Simulation summary

Formula & Theory & Result \\
\hline
tetragonal copper gallium sulfide (110)/monoclinic gallium(III) selenide (010) & r2SCAN+rVV10 & work of separation per unit area 1.19 J m⁻²; minimum interfacial distance 2.29 Å; potential step due to the interface dipole 0.610 eV \\
cubic magnesium aluminate (111)/orthorhombic zinc germanium nitride (010) & r2SCAN+rVV10 & work of separation per unit area 2.16 J m⁻²; minimum interfacial distance 1.79 Å; potential step due to the interface dipole -2.76 eV \\
cubic potassium chloride (100)/zinc-blende zinc telluride (100) & r2SCAN+rVV10 & work of separation per unit area 0.344 J m⁻²; minimum interfacial distance 2.50 Å; potential step due to the interface dipole -1.39 eV \\
Fm-3m Li2Te(111) on Fm-3m Li2S(111) & r2SCAN+rVV10 & work of separation per unit area 0.316 J m⁻²; minimum interfacial distance 2.37 Å; potential step due to the interface dipole 0.365 eV \\
Pnma Co2Si(100) on P42/nmc ZrO2(001) & r2SCAN+rVV10 & minimum interfacial distance 1.84 Å; potential step due to the interface dipole -0.406 eV \\
tetragonal silver aluminum selenide (101)/rock-salt lithium iodide (100) & r2SCAN+rVV10 & work of separation per unit area 0.246 J m⁻²; minimum interfacial distance 2.73 Å; potential step due to the interface dipole 0.577 eV \\
cubic strontium fluoride (111)/cubic germanium(111) & r2SCAN+rVV10 & work of separation per unit area 0.361 J m⁻²; minimum interfacial distance 3.35 Å; potential step due to the interface dipole -0.0656 eV \\
P-3m1 Pd3P2S8(0001) on P63mc InN(10-10) & r2SCAN+rVV10 with HSE06 band edges & VBO (film − the substrate) -1.42 eV; CBO (film − the substrate) 0.424 eV \\